DFT results

- CaRhPd2B (P4/mmm): r2SCAN meta-GGA plasma energy ħω_p 2.69 eV, rms electron group velocity at E_F 5.31 ×10⁵ m/s, λ × ρ_0 44.3 ×10⁻¹⁶ Ω m², minimum plasma energy ħω_p 2.51 eV, Drude plasma energy (maximum over directions) 3.02 eV, ρλ along the most favorable axis 36.2 ×10⁻¹⁶ Ω m²
- Zr2(PO4)3 (R-3c): r2SCAN meta-GGA plasma energy ħω_p 0.72 eV, rms electron group velocity at E_F 0.79 ×10⁵ m/s, λ × ρ_0 85.1 ×10⁻¹⁶ Ω m², minimum plasma energy ħω_p 0.69 eV, Drude plasma energy (maximum over directions) 0.76 eV, ρλ along the most favorable axis 75.8 ×10⁻¹⁶ Ω m²
- La3Pd4As4 (Immm): r2SCAN meta-GGA plasma energy ħω_p 2.47 eV, rms electron group velocity at E_F 3.78 ×10⁵ m/s, λ × ρ_0 31.8 ×10⁻¹⁶ Ω m², minimum plasma energy ħω_p 1.19 eV, Drude plasma energy (maximum over directions) 2.93 eV, ρλ along the most favorable axis 22.3 ×10⁻¹⁶ Ω m²
- Y6Sn2SbSe3 (C2/m): r²SCAN+rVV10 plasma energy ħω_p 3.13 eV, rms electron group velocity at E_F 6.74 ×10⁵ m/s, λ × ρ_0 34.5 ×10⁻¹⁶ Ω m², minimum plasma energy ħω_p 2.99 eV, Drude plasma energy (maximum over directions) 3.21 eV, ρλ along the most favorable axis 31.8 ×10⁻¹⁶ Ω m²
- La2Ir3PdAl4 (P-4m2): r2SCAN meta-GGA plasma energy ħω_p 3.83 eV, rms electron group velocity at E_F 4.26 ×10⁵ m/s, λ × ρ_0 15.1 ×10⁻¹⁶ Ω m², minimum plasma energy ħω_p 3.06 eV, Drude plasma energy (maximum over directions) 4.17 eV, ρλ along the most favorable axis 12.6 ×10⁻¹⁶ Ω m²
- Ag3Zn2 (C2/c): r2SCAN meta-GGA plasma energy ħω_p 7.91 eV, rms electron group velocity at E_F 12.3 ×10⁵ m/s, λ × ρ_0 10.1 ×10⁻¹⁶ Ω m², minimum plasma energy ħω_p 7.21 eV, Drude plasma energy (maximum over directions) 8.28 eV, ρλ along the most favorable axis 9.41 ×10⁻¹⁶ Ω m²
- CaLa5Ga3 (P63/mcm): r2SCAN meta-GGA plasma energy ħω_p 2.34 eV, rms electron group velocity at E_F 2.75 ×10⁵ m/s, λ × ρ_0 25.7 ×10⁻¹⁶ Ω m², minimum plasma energy ħω_p 1.96 eV, Drude plasma energy (maximum over directions) 2.95 eV, ρλ along the most favorable axis 15.1 ×10⁻¹⁶ Ω m²
- Sc12NbC7 (R-3): r2SCAN meta-GGA plasma energy ħω_p 1.61 eV, rms electron group velocity at E_F 1.78 ×10⁵ m/s, λ × ρ_0 37.8 ×10⁻¹⁶ Ω m², minimum plasma energy ħω_p 1.53 eV, Drude plasma energy (maximum over directions) 1.65 eV, ρλ along the most favorable axis 36.6 ×10⁻¹⁶ Ω m²